With rVV10, we obtain for tetragonal MgCdPb2O4 [I4mm] (remark: doubtful: the cell and its end members may not have kept one structure) an energy of mixing from CdPbO2 and MgPbO2 in the P4mm structure of 37.71 meV/atom.
Calculations on orthorhombic CoCuSi2 [Pmn21] with SevenNet-0 (machine-learned potential) (remark: doubtful: it relaxed to a cell whose proportions differ from the given one's by over 8%; without LO-TO splitting) yield a top optical phonon of 363 cm⁻¹.
With PBEsol, we obtain for the (1 0 0) face of tetragonal Sr2HfTiO6 [I4/m] (11.2 Å film) a mean distance to the nearest neighbour of 2.041 Å, a distance between the film's outermost nuclei of 10.39 Å and a shortest distance between two atoms of 1.762 Å.
Calculations on monoclinic CsAg2Cl2Br [P21/m] with PBEsol yield a mean electron mass of 0.45 electron masses.
With r²SCAN, we obtain for the (0 1 0) face of monoclinic TaW3Ag [Cm] (6.8 Å film) a computed band gap of 0.00 eV.
With r²SCAN, we obtain for a neutral Te interstitial (Te_i) in trigonal Ga4TeSeS2 [P3m1] (32-atom cell, from the pure elements) (remark: doubtful: it includes the strain energy of another functional's geometry) a defect formation energy of 2.54 eV.
Calculations on In2AlGa2As5 [P1] with PBEsol yield a mean distance from Al to its 4 nearest neighbours of 2.465 Å.
With PBE, we obtain for the (0 1 0) face of orthorhombic TaVO4 [Cmmm] (10.1 Å film) a mean distance to the nearest neighbour of 1.968 Å, a distance between the film's outermost nuclei of 9.310 Å and a shortest distance between two atoms of 1.914 Å.
With PBEsol, we obtain for the (100) surface of SrCu2O3 [Cmmm] (5.9 Å film) a work function of 4.07 eV.
With PBE, we obtain for the (0 0 1) face of orthorhombic Hf2TiN3 [Immm] (14.2 Å film) a surface energy of 2.74 J/m².
With PBEsol, we obtain for a neutral In-on-Al antisite defect (In_Al) in tetragonal Li2InAlS4 [I-4] (32-atom cell, from the pure elements) a defect formation energy of 1.44 eV.
Calculations on substitutional N on the C site (N_C) in rhombohedral V2CSi [R-3m] (14.3% N) with PBE yield a density of states within about 0.4 eV of the Fermi level of 0.897 states/eV per atom.
With PBEsol, we obtain for an atomically thin sheet of MgCdHg2Br8 an electron affinity of 4.91 eV.
Calculations on the (11-20) face of trigonal TiNbC [P3m1] (4.6 Å film) with PET-MAD-S 1.6 (machine-learned potential) yield a surface energy of 3.16 J/m².
With PBE, we obtain for Se substituting for Sb in zinc-blende GaSb [F-43m] (1 in 16) a lattice constant a of 6.217 Å, a mean distance from the doped site to its 4 nearest neighbours of 2.660 Å and a change in volume per atom of -0.037 %.
Calculations on the (0 1 0) face of monoclinic Pt2GeSi [P21/m] (7.3 Å film) with BLYP yield a density of states within about 0.2 eV of the Fermi level of 0.409 states/eV per atom.